DFT (r2SCAN) gives ordered YGa₀.₅Al₀.₅ [Fm3̄m] an electronic DOS in a window of about ±0.2 eV centered on the Fermi energy of 0.388 states/eV per atom and an average vF of 5.072 10⁵ m/s. DFT (PBEsol) predicts that GaFeSi [F4̄3m] (same cell size and shape as FeGaGe) has an electronic DOS in a window of about ±0.2 eV centered on the Fermi energy of 0.842 states/eV per atom, an average vF of 4.148 10⁵ m/s and a maximum spin magnetic moment on a single atom of 0.000 μB.